At the r²SCAN with HSE06 band edges level, Pb on Ba's site in rhombohedral BaTiO3 in R3m (remark: spin-orbit coupling matters here, and is left out; the host's gap is unsure) shows a (+2/0) thermodynamic transition level above the valence band edge of 0.60 eV and a (+2/0) thermodynamic transition level below the conduction band edge of 3.36 eV. At the DD-PBE0 on HSE06 geometries level, the (Mg_Hf + Ti_Hf) complex in ferroelectric orthorhombic HfO2 (charge -1, spin 1/2, about C1 symmetry, nucleus: O with 2 Hf at 2.00 to 2.08 Å and 1 Mg at 2.14 Å, 2.66 Å from the atom with the most spin) (remark: this charge is never the stable one; the electron may be partly the host's own) shows an isotropic ¹⁷O hyperfine constant A_iso of -6.99 MHz, an anisotropic ¹⁷O hyperfine coupling constant b (A∥ = a + 2b) of -7.84 MHz, a nuclear quadrupole coupling constant of ¹⁷O of -1.14 MHz and a N↑ − N↓ in the atom's Voronoi cell of 0.044 electrons. According to RPBE//rev-vdW-DF2, RuCp2 adsorbed on Al-terminated RuAl(100) precovered with 2.5 (Cp) per nm² (lateral cell area: 1.61 nm²) (remark: the same calculation in rev-vdW-DF2 missed its lab check on clean surfaces) has an adsorption energy E_ads (negative = bound) of 0.54 eV and a change in E_ads with respect to the pristine surface (positive = less strongly bound) of 0.37 eV. According to RPBE//rev-vdW-DF2, the reaction [CH3][N]1[Si]2[N]([CH3])[C]12[CH3]* → cyclo[C(CH3)N(CH3)SiN(CH3)]* on Ni(111) (remark: an earlier saddle may be higher; further bonds break past the saddle) has an E_a from the adsorbed reactant of 1.85 eV. At the HSE06 on r²SCAN geometries level, an O atom (bonded to 1 In and 2 Ga; 3.36 Å from the defect) at an O vacancy (charge 0; the missing O was bonded to 1 In and 2 Ga; nearest metals In at 1.4 Å, Ga at 1.8 Å, Ga at 2.3 Å, In at 3.5 Å and In at 3.5 Å) in amorphous In-Ga-Zn oxide (In:Ga:Zn = 3:1:1) (remark: such values missed their lab check; a learned potential made the glass; it may ionize in a larger cell) shows a ¹⁷O NMR quadrupolar coupling parameter C_Q of 5.91 MHz. At the BEEF-vdW on rev-vdW-DF2 geometries level, an ordered monolayer of the alkene C12H7F17 (Si-H* + R-CH=CH2 → Si-CH2CH2R*, R = 1H,1H,2H,2H-perfluorodecyl) on H–Si(110) (one H on each surface Si) (3.19 molecules/nm², 2 per cell) (remark: this kind of calculation missed its lab check; such changes were mostly too negative) shows a ΔWF upon coating (vacuum-level offset, band bending not included) of 0.62 eV. At the RPBE//rev-vdW-DF2 level, the IrO(CH2CHCHCH2)/Ir(100) adsorption system (remark: the same calculation in rev-vdW-DF2 missed its lab check; some starts fell apart, so it may be short-lived) shows a formation energy ΔE_f with respect to solid iridium and gaseous CH4, H2O and H2 of 4.89 eV. According to r²SCAN ΔSCF on r²SCAN+rVV10 geometries, a Cl atom (in Cl3W; bonded to W, and to Rh of the surface) of the adsorbed product of the step WCl4* → WCl3* + Cl* (earlier: WCl5 dissociates at its bond to Cl) on bare Rh(111) (coverage 1.01 per nm²) (remark: not checked against measurements; the product may have lower forms) has a BE(Cl 2p3/2) + Φ(adsorbate-free surface) − BE(Cl 2p3/2, Cl bonded to H in HCl gas) of -3.45 eV, a Cl 2p3/2 BE shift, initial-state part (adsorbate-free surface WF added, reference: Cl bonded to H in gas-phase HCl) of 0.90 eV and a Cl 2p3/2 BE shift due to final-state effects, referenced to Cl bound to H in HCl vapor (WF of the adsorbate-free surface added to the BE) of -4.35 eV. At the harmonic transition-state theory on rev-vdW-DF2 level, the decomposition of surface-bound Pt(CH3)2(CO)2 to surface-bound Pt(CH2)(CH3)(CO)2 and hydrogen adatom on Pt(111) (remark: this method missed its lab check on barriers; a bond is so stretched that an adsorbate may be little more than its pieces; a ligand is bound by another atom than usual) shows a log10 of the reverse rate coefficient in s⁻¹ per surface site at 300 °C, for unit coverages of the reacting species of 3.0. At the HSE06 hybrid DFT level, C on Si's site next to P on Si's site in 4H-SiC in P63mc (on the quasi-cubic site of Si and the quasi-cubic site of Si, net spin 0 μB at charge +1 and 1 μB at charge 0) (remark: one charge is never the lowest (negative U); from an extrapolated curve; such values missed their lab check) shows a Franck–Condon relaxation energy in charge state 0 after a vertical transition from charge state +1 of 1.09 eV and a S_HR in charge state 0, from the geometry of charge state +1 of 23. According to DFT (PBEsol), the Hf_Co defect in Co in Fm-3m, #225 (remark: the same calculation in RPBE missed its lab check) has a relaxation volume of 8.0 Å^3, a biaxial strain coefficient of the formation energy, (111) plane, tensile strain positive of -174 meV/% and a strain derivative of the defect formation energy under uniaxial tension along [100] of -32 meV/%. According to LAK on r²SCAN geometries, an In atom (bonded to 6 O; 2.33 Å from the defect) at interstitial H (charge -1; as a hydroxyl; nearest metals In at 2.3 Å, Zn at 2.5 Å, In at 2.5 Å, In at 2.7 Å and Zn at 3.0 Å) in amorphous InGaZnO_x (In/Ga/Zn molar ratio 5/1/3) (remark: such values missed their lab check, which had only other elements; a learned potential made the glass; metals trap two of the electrons, and in HSE06 such forms are almost never as stable as charge +1; includes a lasting rearrangement of the glass) has a C_Q(¹¹⁵In) of 207 MHz. At the B2GP-PLYP-D3(BJ)//ωB97X-D3(BJ) level, the gas-phase dissociative ionization e⁻ + AlCl2(iPr-amd) → AlCl(iPr-amd)⁺ + Cl + 2 e⁻ (iPr-amd: N,N'-diisopropylacetamidinato) (remark: not checked against measurements) shows an E_th (thermochemical, 0 K) of 10.69 eV. At the r2SCAN meta-GGA level, an In atom (bonded to 5 O at 2.10 to 2.24 Å) in a-InZnO (In:Zn = 1:2) (undefected host, quenched structure no. 6) (remark: such values missed their lab check, which had only other elements; a learned potential made the glass) shows a C_Q(¹¹⁵In) of 156 MHz and a quadrupolar asymmetry parameter η_Q of 0.51. According to PBEsol ΔSCF on r²SCAN+rVV10 geometries, a surface O atom (bonded to H and Al, and to Mo of the adsorbate; donating an H bond to O; 0.1 Å above the adsorbate-free surface's top heavy atom) beside intact adsorbed MoO2Cl2 on AlN(0001) with three OH and one H2O per four outermost Al atoms, one on each (areal coverage of 1.00 per square nanometer) (remark: its lab check passed, but had no case like this; the slab has an unscreened polarization field; the surface is metastable, as it has a lower form; the slab's own field lowers the top's lines by roughly 0.55 eV against the substrate's) has a BE(O 1s) relative to E_vac of the surface prior to adsorption (single-line experimental calibration) of 536.38 eV. At the dielectric-dependent range-separated hybrid r²SCAN level, Si substitutional at the S site of freestanding single-layer 1T-ZrS2 (remark: a shallow level, mostly set by the cell's size; depends on the cell's size; a charge is only barely stable; such values missed their lab check) shows a (+2/+1) thermodynamic transition level above the valence band edge of 1.92 eV, a (+2/+1) thermodynamic transition level below the conduction band edge of 0.94 eV and a charge-state transition energy E(+2/+1) on the absolute vacuum scale of -5.59 eV. According to DFT (PBEsol), Mn GB diffusion in fcc Cu (along the Σ7 (321)[-111] symmetric tilt GB) (remark: the same calculation in r2SCAN missed its lab check) has an E_m of the substitutional Mn–Cu vacancy pair along [-111] of 1.05 eV, an E_m of the substitutional Mn–Cu vacancy pair along [1-45] of 1.05 eV, an E_m(Mn_i) along [-111], interstitial or interstitialcy of 1.18 eV and an E_m(Mn_i) along [1-45], interstitial or interstitialcy of 1.18 eV. At the rev-vdW-DF2 level, the band of the wag of CH2 bonded to C and Si (mixed with the rock of CH3 bonded to C; twist of CH2 bonded to C and Si; 2 modes per cell) at the reacting site after the step O-H* + Si(nPr)Cl3 → O-Si(nPr)Cl2* + HCl on hydroxylated α-Al2O3(0001), with 15.3 bridging OH per nm² (1.4 nm² cell) (remark: such values missed their lab check in r2SCAN+rVV10; the product may have lower forms) shows an intensity-weighted mean harmonic frequency of 1181 cm^-1. According to G0W0@ωB97X-D3(BJ)//ωB97X-D3(BJ), gaseous ZrCl2Br (name: bromodichlorozirconium) (remark: not checked against measurements) has an E_B of occupied level 7 (numbered from the HOMO, degenerate levels grouped) of 13.2 eV, an E_B of occupied level 8 (numbered from the HOMO, degenerate levels grouped) of 13.6 eV, an E_B of occupied level 9 (numbered from the HOMO, degenerate levels grouped) of 23.8 eV, an E_B of occupied level 10 (numbered from the HOMO, degenerate levels grouped) of 24.7 eV, an E_B of occupied level 11 (numbered from the HOMO, degenerate levels grouped) of 38.0 eV and an E_B of occupied level 12 (numbered from the HOMO, degenerate levels grouped) of 38.7 eV. At the r2SCAN meta-GGA level, Au_Ga substitutional defect at a 90° Shockley partial with Ga core in GaAs in F-43m, #216 (Burgers vector 1/6⟨112⟩, line along ⟨110⟩, glide plane (111), core structure: glide set, with the double-period reconstruction, one defect per 16.0 Å of line) (remark: this method missed its lab check in Si) shows a defect–dislocation binding energy at midgap E_F, q = 0 at the core and q = -1 in the bulk, positive for attraction of 1.30 eV, a binding energy to the dislocation in charge state +1 (positive = attractive) of 1.69 eV and a binding energy to the dislocation in charge state 0 (positive = attractive) of 1.51 eV. At the HSE06 hybrid DFT level, substitutional N on an O site with added H near the amorphous HfO2/amorphous InGaZn4O7 interface (at a depth of 6.7 Å in amorphous InGaZn4O7 from interface 1) (remark: one site in one model; the passivant doesn't stay bonded at the defect; its depth differs with its charge; this method missed its lab check) shows an isotropic 14N hyperfine parameter at the most spin-polarized atom in charge state +5 of 37.3 MHz. According to r2SCAN meta-GGA, Al on Zr's site near the interface of amorphous ZrO2 on amorphous Al2O3 (1.3 Å into the amorphous ZrO2 from interface 1, at a site bonded to 7 O) (remark: one site in one model; a metastable level in HSE06; the glass itself may hold the carrier; not converged with the cell's size; the same calculation in HSE06 missed its lab check) has a defect level (0/-1) above E_V of a-ZrO2 of 0.32 eV. According to PBEsol (partly with r²SCAN force constants) + T-matrix and Boltzmann transport, the Er_Ga defect in GaSb (q = 0, Er displaced into an interstitial–vacancy-like geometry, n_def = 1 × 10²⁰ cm⁻³) (remark: the same calculation in r2SCAN missed its lab check; from a small supercell, whose images affect the defect strongly; the host's gap nearly or wholly closes in this functional) has a lattice thermal conductivity κ_L at 300 K for a boundary mean free path of 20 nm of 2.40 W m-1 K-1, a lattice thermal conductivity κ_L at 300 K for a boundary mean free path of 100 nm of 3.70 W m-1 K-1 and a lattice thermal conductivity κ_L at 300 K for a boundary mean free path of 1000 nm of 5.78 W m-1 K-1. At the DFT (PBEsol) level, the band of the bend of OH bonded to Hf and Zr (mixed with the Zr-O stretch of OH bonded to Hf and Zr; the 3rd highest in wavenumber of 3 such; one mode per cell) at the reacting site after the step Zr-O-H* + HfCl4 → Zr-O-HfCl3* + HCl (earlier: ZrCl4 binds at O-H and loses Cl as HCl, then H2O replaces the grafted group's Cl with OH, releasing HCl (three times)) on α-cristobalite SiO2(101) with 4.9 single silanols per nm² (1.6 nm² cell) (remark: such values missed their lab check in r2SCAN+rVV10; the product may have lower forms) shows a harmonic wavenumber of 458 cm^-1.